DFT results

| crystal | space group | case | method | lowest optical phonon at the zone centre (negative if imaginary) [cm⁻¹] |
|---|---|---|---|---|
| GeSi3C6 | No. 8 | at 10 gigapascals | DFT (PBEsol) | 148.4 |